the gas-phase silylation MoOCl4 + Si2Cl6 → MoO(SiCl3)Cl3 + SiCl4 by r2SCAN-D4//ωB97X-D3(BJ) (remark: not checked against measurements) => enthalpy of reaction at 298 K -32.1 kJ/mol
an adlayer of HCOO on Rh(211), 1.07 nm² cell by RPBE//rev-vdW-DF2 => mean formation energy per adsorbate at 7.5 per nm², referenced to H2O(g), CH4(g) and H2(g) 2.35 eV, mean formation energy per adsorbate at 8.4 per nm², referenced to H2O(g), CH4(g) and H2(g) 2.53 eV, mean formation energy per adsorbate at 9.4 per nm², referenced to H2O(g), CH4(g) and H2(g) 2.79 eV, mean formation energy per adsorbate at 11.2 per nm², referenced to H2O(g), CH4(g) and H2(g) 3.21 eV
N(CH3)3(a) → CH3N(CH2)CH3(a) + H(a) on NiAl(110)-Al/Ni by optB88-vdW//rev-vdW-DF2 (remark: the same calculation in rev-vdW-DF2 missed its lab check) => transition-state energy relative to the adsorbed reactant 1.41 eV, energy of the activated complex relative to the reactant in the gas phase 0.31 eV
4H-SiC(0001), with one OH on each top Si atom, after replacing 3.1 OH per nm² by F, removal of one surface atom as SiF(g), 0.98 nm² cell by r2SCAN+rVV10 (remark: not checked against measurements; an upper bound; on the hexagonally stacked one of this polytype's two terraces; the starting surface has a lower form) => minimum removal energy over the sites sampled, any ligands coming from the surface 9.70 eV
dissociation of adsorbed Al(N(CH3)2)Cl2 into adsorbed Al(N(CH3)2)Cl and Cl on Al/Rh-terminated RhAl(110) by harmonic transition-state theory on RPBE//rev-vdW-DF2 => base-10 logarithm of the forward reaction rate constant in s⁻¹ at 200 °C 11.4, base-10 logarithm of the forward reaction rate constant in s⁻¹ at 300 °C 11.6, base-10 logarithm of the forward reaction rate constant in s⁻¹ at 400 °C 11.8, log10 of the reverse rate constant in s⁻¹ at 300 °C, per site at unit coverages 9.7, log10 of the reaction probability per gas-surface collision at 300 °C 0.0
C on S's site beside a vacancy of S in the same plane in free-standing monolayer 2H-MoS2 by HSE06 hybrid DFT (remark: not checked against measurements) => binding energy of the complex (neutral pair from neutral constituents, > 0 is attractive) -0.06 eV
methylated a-SiO2 representing SiOCH, with surface densities of 2.8 nm⁻² for Si-CH3 and 1.4 nm⁻² for OH, reaction [C2H3O2]* + Ru(EtCp)(dmpd) → dmpd* + [C2H3O2]Ru(EtCp) (Ru(EtCp)(dmpd) = (2,4-dimethylpentadienyl)(ethylcyclopentadienyl)ruthenium) at a full inhibitor layer of acetic acid (bound by AcOH + OH* → C2H3O2* + H2O; 0.7 per nm²), 1.45 nm² cell by ωB97M-V//r2SCAN+rVV10 (remark: not checked against measurements; one patch of a glass that a learned potential made; the slab may have a lower form) => energy of the adsorbed products relative to the separated reactants 0.65 eV, ΔEr for non-interacting reactants going to non-interacting products 1.98 eV
La-substituted polar orthorhombic Hf0.75Zr0.25O2 with La on 12.5% of cation sites and 3.12% of the O sites vacant to compensate it, stress-free, one quasi-random Hf21Zr7La4O62 cell by r2SCAN meta-GGA => one third of the trace of the static dielectric tensor at fixed strain 27.2, ε11^S (static, a = long axis) 23.9, constant-strain static dielectric constant, b-axis component 25.2, εc at fixed strain (static, polar axis) 32.4
pristine Mo(110), I atom (bonded to Hf, and to Mo of the surface) of intact adsorbed HfI4, coverage 0.89 per nm² by RPBE ΔSCF on r2SCAN+rVV10 geometries (remark: not checked against measurements; partly dissociated, with a bond stretched by over 18%) => I 3d5/2 core-level shift (CLS) from I bound to Hf in gas-phase HfI4 after conversion to the vacuum scale by adding the adsorbate-free surface's work function -1.76 eV
β-phase Si3N4(0001) covered by 6.0 OH and 6.0 NH per nm², reaction [C4H12NSi]* + Ru(tmm)(CO)3 → [C4H12NSi]Ru(tmm)(CO)2* + CO (Ru(tmm)(CO)3 = tricarbonyl(trimethylenemethane)ruthenium) at a full inhibitor layer of bis(dimethylamino)dimethylsilane (bound by SiMe2(NMe2)2 + H* → SiC4H12N* + C2H7N; 2.0 per nm²), less one molecule per cell,, 1.50 nm² cell by r2SCAN+rVV10 (remark: an unconfirmed saddle; the slab has a lower form) => transition-state Bader charge of the reacting N atom -1.45 e, transition-state Bader charge of the reacting Ru atom 0.87 e, transition-state Bader charge of the reacting C atom 1.10 e
one I atom filling a single Si vacancy 4.9 Å beneath the Ni/Si-terminated (111) facet of NiSi, axes b < a < c by rev-vdW-DF2 => perpendicular height of iodine measured from the outermost atoms of the clean surface -4.81 Å, off-site relaxation distance of iodine 0.14 Å, minimum I–Ni interatomic distance 2.44 Å, minimum I–Si interatomic distance 2.91 Å, Bader charge on I 0.04 e, maximal displacement magnitude among host atoms 0.33 Å
amorphous GaF3, reaction Ga* + 3 F* + 2 Sn(acac)2(g) → Ga vacancy + GaF(acac)2(g) + 2 SnF(acac)(g) at a top Ga atom (originally bonded to 5 F), 1.39 nm² cell by r2SCAN+rVV10 (remark: this method missed its lab check on which materials etch; one site of one small amorphous model) => overall reaction energy per removed atom 1.52 eV
bare W(110) surface, reaction Mo(NtBu)2(NMe2)2 → Mo(NtBu)2(NMe2)* + NMe2* (Mo(NtBu)2(NMe2)2 = bis(tert-butylimido)bis(dimethylamido)molybdenum) at a full inhibitor layer of trimethoxy(propyl)silane (bound by Si(nPr)(OMe)3 → SiC5H13O2* + CH2O* + ½ H2; 2.0 per nm²), less one molecule per cell,, 1.48 nm² cell, gas at 10 Pa by transition-state theory on rev-vdW-DF2//r2SCAN+rVV10 (remark: not checked against measurements; a higher saddle may lie on the way; an unconfirmed saddle; the product can fall back, so it assumes a further step that takes 1 s; the reference layer relaxed to a lower form; with estimated vibrations) => common logarithm of the net per-site reaction rate in s⁻¹ at 150 °C, competition from other reactions ignored -2.8, common logarithm of the net per-site reaction rate in s⁻¹ at 250 °C, competition from other reactions ignored -6.0, common logarithm of the net per-site reaction rate in s⁻¹ at 350 °C, competition from other reactions ignored -8.2
H_i near the o-Hf0.5Zr0.5O2(100)/a-Al2O3 interface, 2.5 Å into the amorphous Al2O3 from interface 2, bonded to 1 O at charge +1, bonded to 2 Al at charge -1 by HSE06 hybrid DFT (remark: one site in one model) => total spin moment in charge state +1 0.00 μB, minimum bond length at the H atom (H–O bond), charge state +1 0.984 Å, atomic charge of H in the intrinsic atomic orbital basis, charge state +1 0.38 e
isolated neutral Mo–I atom pair, lowest electronic state found, relative to the separate atoms by scalar-relativistic Hartree-Fock (remark: not checked against measurements) => V(r = 1.4 Å) 60.63 eV, V(r = 1.5 Å) 41.38 eV, V(r = 1.6 Å) 27.96 eV, V(r = 1.8 Å) 12.17 eV, V(r = 2 Å) 4.453 eV, V(r = 2.2 Å) 0.718 eV
substitutional C at the O site in an amorphous HfO2 stack between TaN(001) electrodes with 4.8 extra O/nm², 2.0 Å from the electrode's outer plane at interface 1, at a site bonded to 2 Hf + 1 Ta, 8.0×10¹³ per cm² by HSE06 hybrid DFT (remark: one site in one model; only its sign was checked against measurements) => electron Schottky barrier shift (positive if the effective work function rises) 0.07 eV
gas-phase elimination of atomic hydrogen from SiHF2Br⁺ yielding SiF2Br⁺ by ωB97M-V//ωB97X-D3(BJ) (remark: not checked against measurements) => dissociation energy at 0 K 1.29 eV
amorphous multicomponent oxide with In, Ga and Zn cations in a mole ratio of 4:2:3, O atom (bonded to 1 In, 1 Ga and 2 Zn; 3.77 Å from the defect) at interstitial H (charge +1; as a hydroxyl; nearest metals Zn at 2.3 Å, Zn at 2.4 Å, Zn at 2.4 Å, In at 2.5 Å and Ga at 3.0 Å) by HSE06 on r2SCAN geometries (remark: such values missed their lab check; a learned potential made the glass) => NQCC C_Q for ¹⁷O -2.29 MHz
amorphous InGaZnO4 of low density (5.53 g/cm³), O atom (bonded to 2 In and 2 Zn; 3.66 Å from the defect) at interstitial H (charge -1; as a hydroxyl; nearest metals In at 2.6 Å, In at 2.7 Å, In at 2.9 Å, Ga at 3.1 Å and In at 3.3 Å) by HSE06 on r2SCAN geometries (remark: such values missed their lab check; a learned potential made the glass; metals trap two of the electrons, and in HSE06 such forms are almost never as stable as charge +1) => NQCC C_Q for ¹⁷O 3.68 MHz
a (111) superlattice of perovskite SrTiO3 and BaZrO3, 3 and 1 cation planes in turn, stress-free, space group R3 by r2SCAN+rVV10 (remark: not checked against measurements) => average bond length at the Sr sites 2.775 Å, minimum bond length around Sr 2.642 Å, ECN of Sr 11.3, largest strontium shift from the ideal position 0.14 Å, average bond length at the Ba sites 2.830 Å, minimum bond length around Ba 2.743 Å
the gas-phase reaction Li(iPr-fmd) → Li + iPr-fmd, iPr-fmd: N,N'-diisopropylformamidinato by ωB97M-V//PBE0-D3(BJ) (remark: not checked against measurements) => bond dissociation energy at 298 K (as an enthalpy) 385.6 kJ/mol, Gibbs energy change on reaction at 298 K and 1 bar 345 kJ/mol, Gibbs energy change on reaction at 500 K and 1 bar 317 kJ/mol, Gibbs energy change on reaction at 700 K and 1 bar 288 kJ/mol
isolated Cu adatom at the A-type step (square microfacet) of Co(0001) by RPBE => nearest-neighbor Co distance at the step foot 2.47 Å, Bader atomic charge at the step foot -0.05 e, absolute Hirshfeld spin moment at the foot of the step 0.08 μB
amorphous In-Ga oxide (In:Ga = 1:1), O atom (bonded to 3 In and 1 Ga; 3.64 Å from the defect) at interstitial H (charge -1; as H on metal; nearest metals Ga at 1.7 Å, In at 2.0 Å, In at 2.7 Å, Ga at 3.0 Å and In at 3.6 Å) by r2SCAN meta-GGA (remark: not checked against measurements; a learned potential made the glass; usually not the lowest form at this charge; without the cell's charged background, about 0.2 eV higher per unit of positive charge; with the core hole its sign may differ) => initial-state oxygen 1s core-electron binding energy minus its mean value in the film without defects -0.19 eV, ΔEB(O 1s, initial state) with respect to the same site in the defect-free cell -0.12 eV
atomic S adsorbed on clean Ru(0001), coverage 0.99 per nm² by rev-vdW-DF2 (remark: the same calculation in r2SCAN+rVV10 missed its lab check) => adsorption energy E_ads (negative = exothermic) -5.90 eV
Pt (#225), Cl diffusing interstitially by PBEsol on rescaled r2SCAN geometries (remark: not checked against measurements; run without spin, though r2SCAN would give the crystal moments; the small cell strains the interstitial, raising its energy; the small cell strains the saddle, raising its energy) => migration barrier for 3D diffusion without ZPE correction 0.95 eV, activation energy for three-dimensional migration including r2SCAN zero-point energy 0.92 eV
reaction Ti(C6H6)2* → Ti(cyclo[CCHCHCHCHCH])(C6H6)* + H* on Si-terminated C49-TiSi2(021) (axes a < c < b) by rev-vdW-DF2 (remark: this method missed its lab check) => transition-state energy relative to the adsorbed reactant 0.46 eV, energy of the activated complex relative to the reactant in the gas phase -0.43 eV
reaction Co(EtCp)2* → Co(cyclo[C(CHCH3)CHCHCHCH])(EtCp)* + H* on Al/Co-terminated CoAl(110) by r2SCAN+rVV10//rev-vdW-DF2 (remark: this method puts whole depositions too far uphill; the slab's lower magnetic state isn't used) => reaction energy at infinite separation of the adsorbed species -0.93 eV
(102)-oriented PtSi surface (#62), outer planes as cut: Pt/Pt/Si/Pt at depths of 0.0/0.6/1.2/1.3 Å, axes: 5.7 × 3.6 × 6.0 Å by RPBE//rev-vdW-DF2 (remark: not checked against measurements) => surface energy σ (at mid-range chemical potentials) 1.19 J m⁻²
CdSe (#216), shifted (110) antiphase boundary, after sliding sideways from the ideal structure, repeated every 30 Å by HSE06 on r2SCAN geometries (remark: not checked against measurements) => computed band gap of the perfect crystal 1.486 eV
gas-phase reaction BiCl2Br → BiCl2 + Br by PBE0-D3(BJ) => d(Bi-Br) to the leaving ligand in the reactant 2.572 Å, total Wiberg-Mayer bond order to the dissociating ligand 0.91, relaxed force constant of the dissociating bond 171 N/m, net Bader charge on the leaving group in the reactant -0.45 e, vertical bond dissociation energy, electronic energy only 287 kJ/mol
the reaction Zn(C2H5)2F* → Zn(C2H5)2* + F* on Ir(111) by harmonic transition-state theory on r2SCAN+rVV10//rev-vdW-DF2 (remark: the same calculation in rev-vdW-DF2 missed its lab check on barriers; only an estimate, as no saddle converged; a reactant or product has no intact minimum) => log10 of the reverse rate constant in s⁻¹ at 300 °C, per site at unit coverages 5.7
gas-phase reaction SnI4 + H2S → SnI3(SH) + HI by ωB97M-V//PBE0-D3(BJ) (remark: not checked against measurements; the barrier from the reactants' complex may be much higher) => ΔH‡ (298 K), one step, relative to separated reactants 103.6 kJ/mol, single-step activation free energy from separated reactants at 298 K and 1 bar 144 kJ/mol, single-step activation free energy from separated reactants at 500 K and 1 bar 173 kJ/mol, single-step activation free energy from separated reactants at 700 K and 1 bar 200 kJ/mol